Simulation summary

r²SCAN gives Pb<sub>2</sub>FePuO<sub>8</sub> in Cmmm a m<sub>e</sub>*[001] of 0.81 m_e, a m<sub>e</sub>* along b of 24 m_e and an electron effective mass along a of 24 m_e.
r²SCAN predicts that Lu2O2(CO3) in Cmcm has an electron effective mass along a of 1.1 m_e, a m<sub>e</sub>* along b of 1.1 m_e and a m<sub>e</sub>*[001] of 2.0 m_e.
r2SCAN+U gives Ca<sub>2</sub>VO<sub>4</sub> in I-42d a conduction-band effective mass parallel to the ab plane of 5.3 m_e and a m<sub>e</sub>*[001] of 3.0 m_e.
r2SCAN+rVV10 predicts that PbIn<sub>2</sub>I<sub>2</sub>Cl<sub>2</sub> in C2/m has a m<sub>e</sub>* along b of 0.34 m_e, a m<sub>e</sub>* (3° from [10−1]) of 0.80 m_e and an electron effective mass at 24° from the normal to the ab plane of 1.5 m_e.
r2SCAN+rVV10 gives CsRbCa<sub>2</sub>Bi<sub>2</sub> in P4mm a conduction-band effective mass parallel to the ab plane of 0.18 m_e and a m<sub>e</sub>*[001] of 0.23 m_e.
r2SCAN+rVV10 predicts that C<sub>14</sub>H<sub>12</sub>BrNO<sub>4</sub> in C2 has a m<sub>e</sub>* (3° from [10−1]) of 7.9 m_e, a m<sub>e</sub>* (10° from [101]) of 16 m_e and a m<sub>e</sub>* along b of 23 m_e.
r²SCAN predicts that CuVS2 in P63/mmc has a conduction-band effective mass parallel to the ab plane of 0.35 m_e and a m<sub>e</sub>*[001] of 0.27 m_e.
r2SCAN+rVV10 gives K2ScHCl6 in C2/m an electron effective mass at 4° from the c axis of 3.8 m_e, a m<sub>e</sub>* along b of 20 m_e and a CB effective mass m<sub>e</sub>* at 4° from the a* direction of 36 m_e.
r²SCAN gives CsLiNbF<sub>6</sub> in P312 a conduction-band effective mass parallel to the ab plane of 46 m_e.
r²SCAN gives Gd<sub>7</sub>LuO<sub>12</sub> in I2<sub>1</sub>2<sub>1</sub>2<sub>1</sub> an electron effective mass along a of 0.63 m_e, a m<sub>e</sub>* along b of 0.64 m_e and a m<sub>e</sub>*[001] of 0.64 m_e.
r2SCAN+rVV10 predicts that K4NaCuO2Se in P4/mmm has a conduction-band effective mass parallel to the ab plane of 0.78 m_e and a m<sub>e</sub>*[001] of 0.46 m_e.
r²SCAN predicts that CaAgVO<sub>4</sub> in Pnma has an electron effective mass along a of 1.3 m_e, a m<sub>e</sub>* along b of 1.6 m_e and a m<sub>e</sub>*[001] of 2.9 m_e.
r2SCAN+rVV10 gives RaFe<sub>2</sub>Se<sub>3</sub> in Pm a CB effective mass m<sub>e</sub>* at 5° from the a* direction of 4.4 m_e, a m<sub>e</sub>* along b of 12 m_e and an electron effective mass at 5° from the c axis of 22 m_e.
r²SCAN predicts that Eu<sub>2</sub>Re<sub>6</sub>S<sub>11</sub> in R-3c has a conduction-band effective mass parallel to the ab plane of 4.2 m_e and a m<sub>e</sub>*[001] of 3.7 m_e.
r2SCAN+rVV10 predicts that CsVSe2S in P-1 has an electron effective mass at 2° from the a axis of 2.2 m_e, an electron effective mass at 15° from the c axis of 15 m_e and an electron effective mass m* along a direction tilted 13° from the reciprocal axis b* of 48 m_e.
r2SCAN+rVV10 predicts that TlPuGeS<sub>3</sub> in P2<sub>1</sub>/m has a m<sub>e</sub>* along b of 0.42 m_e, a m<sub>e</sub>* (13° from [101]) of 3.1 m_e and a m<sub>e</sub>* (13° from [10−1]) of 11 m_e.